Simulation summary

r²SCAN predicts that WMoB (space group Fmmm, No. 69) has a volume of 12.2 Å³/atom.
r²SCAN predicts that VPd (space group P4/mmm, No. 123) has a volume of 14.5 Å³/atom.
r2SCANh predicts that Ba2BiNbO6 (space group R-3, No. 148) has a volume of 15.7 Å³/atom.
r²SCAN predicts that Sr4GaSn3 (space group Amm2, No. 38) has a volume of 34.0 Å³/atom.
r2SCAN+rVV10 gives K2Hf2S5 (space group C2/c, No. 15) a volume of 25.8 Å³/atom.
r2SCANh gives calcium metavanadate (space group C2/m, No. 12) a volume of 14.1 Å³/atom.
r²SCAN gives Ca3ZnO (space group Imma, No. 74) a volume of 22.1 Å³/atom.
r2SCAN+rVV10 predicts that hafnium tungstate (space group C2/c, No. 15) has a volume of 12.5 Å³/atom.